DFT results

We ran r²SCAN on r²SCAN+rVV10 geometries on a surface Rh atom (bonded to 9 Rh, and to Si and Br of the adsorbate; 0.2 Å above the adsorbate-free surface's top heavy atom) beside reacted SiBr4 (split into BrSi (on Rh) and 3 × Br (on Rh)) on bare Rh(111) slab (adsorbed at a surface density of 1.01 × 10¹⁴ per cm²) (remark: other products may be lower) and found that its net Bader charge of the rhodium atom in the ground state is -0.17 e and its q<sub>Bader</sub>(Rh) with the core hole (hole charge included) is -0.23 e.
We ran transition-state theory on r²SCAN+rVV10 on the reaction Hf(NMe2)4 → Hf(NMe2)3* + NMe2* (Hf(NMe2)4 = tetrakis(dimethylamido)hafnium) at a full inhibitor layer of trimethoxy(phenyl)silane (bound by SiPh(OMe)3 → SiC9H13O3* + ½ H2; 1.3 per nm²) on W(110) (clean surface) (1.48 nm² supercell, gas pressure 10 Pa) (remark: not checked against measurements; with estimated vibrations) and found that its log10 of the prefactor of the reaction from the adsorbed state in s⁻¹ at 250 °C is 8.2 and its log10 of the forward rate constant from the adsorbed state (s⁻¹) at 250 °C is -1.9.
When slip by 1/6[11-2] on (111) in Ir [Fm-3m] (under 2% compressive biaxial strain in the plane) is calculated with PBEsol on r²SCAN geometries (remark: not checked against measurements), the unstable SFE with out-of-plane relaxation only is 716 mJ/m² and the generalised stacking fault energy at complete slip, with relaxation restricted to the normal direction is 403 mJ/m².
We ran r²SCAN on an O atom (bonded to 2 In and 1 Ga; to 3 In and 1 Ga without the defect; 2.84 Å from the defect) at an O vacancy holding one H (charge +1; as H on metal; the missing O was bonded to 1 In, 1 Ga and 1 Zn; nearest metals Ga at 1.8 Å, Zn at 1.9 Å, In at 2.2 Å, In at 3.5 Å and Ga at 3.5 Å) in amorphous oxide with a metal composition of In:Ga:Zn = 2:1:2 (remark: not checked against measurements; a learned potential made the glass; without the cell's charged background, about 0.2 eV higher per unit of positive charge; with the core hole its sign may differ) and found that its initial-state O 1s core-level shift (CLS) from the mean O binding energy in the defect-free film is 0.26 eV and its O 1s binding energy shift without final-state effects, relative to the same atom in the absence of the defect is 0.10 eV.
When the gas-phase reaction Al(N(CH3)2)(CH3)2 → Al(N(CH3)2)(CH3) + CH3 is calculated with rev-vdW-DF2//PBE0-D3(BJ) (remark: not checked against measurements), the heat of reaction, ΔH, at 298 K is 331.3 kJ/mol.
We ran PBEsol + Boltzmann transport on F-adsorbed OsAl(110) surface in the CsCl structure, 1 F atom per cell (surface cell area 102 Å²) (remark: the same calculation in r2SCAN missed its lab check on pure metals; the bare face reconstructs in this cell) and found that its diffuse scattering fraction 1 - p (0 for specular scattering) is 0.772, its surface-scattering contribution to the resistivity–thickness product per surface, thick-film limit, averaged over current directions is 8.38 μΩ cm nm, its one surface's contribution to (ρ − ρ<sub>0</sub>)d in a thick film with current along [001] is 4.41 μΩ cm nm, its one surface's contribution to (ρ − ρ<sub>0</sub>)d in a thick film with current along [1-10] is 12.37 μΩ cm nm, its diffuse scattering cross-section per defect, σ<sub>diff</sub> is 19.7 Å² and its Δ(ρt) relative to the clean surface, per defect per nm² is 2.14 μΩ cm nm.
We ran r²SCAN on PBEsol geometries on Ru lattice sites left vacant at random in cubic ruthenium monoaluminide [Pm-3m] (2.8 defects per 100 lattice sites, i.e. 6% of the Ru sublattice) and found that its approximate percentage of the projected density of states at E<sub>F</sub> on Ru atoms is 100 % and its approximate percentage of the projected density of states at E<sub>F</sub> on Al atoms is 0.0 %.
We ran rev-vdW-DF2 on Co(CO)3(NO) adsorbed on Co/Si-terminated CoSi(100) precovered with 6.8 Cl per nm² (1.17 nm² cell) (remark: the surface itself rearranges; a bond is so stretched that an adsorbate may be little more than its pieces; the layer rearranges into a higher form than its reference, and a lower one may exist) and found that its minimum bond length from adsorbed-species cobalt to surface silicon is 2.40 angstrom, its shortest Co-Co bond length at the adsorbate/surface interface is 2.53 angstrom, its minimum bond length from adsorbed-species carbon to surface cobalt is 1.78 angstrom, its minimum bond length from adsorbed-species nitrogen to surface silicon is 1.85 angstrom, its minimum bond length from adsorbed-species nitrogen to surface cobalt is 1.87 angstrom and its minimum bond length from adsorbed-species oxygen to surface silicon is 1.72 angstrom.
We ran RPBE on rescaled PBEsol geometries on the (110) face of cobalt disilicide (unreconstructed fluorite lattice, miscut from (111), terraces capped by a whole Si-Co-Si triple layer, energetically preferred edge in PBEsol with chemical potentials halfway between their limits, 6-coordinate Co as the most undercoordinated atom, bulk stoichiometry preserved) (remark: not checked against measurements) and found that its surface energy σ is 1.55 J/m2.
We ran PBEsol + Kubo-Greenwood on Ir lattice sites left vacant at random in hexagonal Al<sub>3</sub>Ir [P6<sub>3</sub>/mmc] (6.2 defects per 100 lattice sites, i.e. 25% of the Ir sublattice, static lattice, directionally averaged) (remark: not checked against measurements; the perfect host distorts too; many defects may have changed form on relaxing) and found that its residual (zero-temperature) resistivity is 169 μΩ·cm and its specific residual resistivity of the defects ρ<sub>0</sub>/c is 27 μΩ cm per % of sites.
When a near-interfacial V_Si center in a SiO<sub>2</sub>-on-Si(110) stack (d = 2.9 Å into Si from interface 1, 4 bonded Si neighbours) is calculated with HSE (remark: one site in one model), the total spin magnetisation in charge state -1 is 1 μB, the shortest Si-Si distance across the vacancy in charge state -1 is 2.66 angstrom and the largest atomic Hirshfeld spin population, on Si, charge state -1 is 0.24 μB.
When the gas-phase dissociative electron attachment e⁻ + RhCp(CO)(PF3) → Rh(CO)(PF3)⁻ + Cp is calculated with B2GP-PLYP-D3(BJ)//ωB97X-D3(BJ) (remark: not checked against measurements), the E<sub>th</sub> (thermochemical, 0 K) is 1.51 eV.